DFT results

| compound | system | theory | remark | log10(R_Cu(111)/R_SiO2) for uptake at 150 °C | log10(R_Cu(111)/R_SiO2) for uptake at 250 °C | log10(R_Cu(111)/R_SiO2) for uptake at 350 °C |
|---|---|---|---|---|---|---|
| bare Cu(111) versus amorphous SiO2 with 4.1 OH per nm² | initial uptake of (cyclopentadienyl)tris(dimethylamido)hafnium after the inhibitor 1,3-dimethylimidazol-2-ylidene (100 Pa; a layer with a one-molecule gap in each cell wherever it stays, which leaves SiO2 with none), precursor at 10 Pa | transition-state theory on rev-vdW-DF2//r2SCAN+rVV10 (no better than guessing on published processes) | this method missed its lab check on sticking probabilities; first steps on ideal surfaces, not a film's selectivity; one patch of a glass that a learned potential made; the slab has a lower form; this approach missed its lab check on selectivity; uptake on Cu(111) is rough; uptake on SiO2 may be too high | -17.7 | -15.6 | -14.1 |